Formula  Symmetry  System  Method  Electron affinity at the semilocal level [eV]  Semilocal ionization energy [eV]
Cu₃TaTe₂Se₂  No. 35  (110) face  r2SCAN+rVV10  3.18  4.46